DFT results

At the r2SCAN level, tetragonal Li3MgMn4SiAs3 (space group No. 99) shows a ΔHf of -0.6 eV atom⁻¹.
At the r2SCAN level, L12 Fe3Pd (space group Pm-3m) shows a ΔHf of 0.0 eV atom⁻¹.
At the r²SCAN+rVV10 level, monoclinic V2O5 (vanadium(V) oxide) (space group No. 11) shows a ΔHf of -2.5 eV atom⁻¹. Measurements on V2O5 (Pmmn) find a formation enthalpy of -2.31 eV/atom (298 K).
At the r2SCAN level, monoclinic Be2AlGe2N5 (space group No. 4) shows a ΔHf of -0.9 eV atom⁻¹.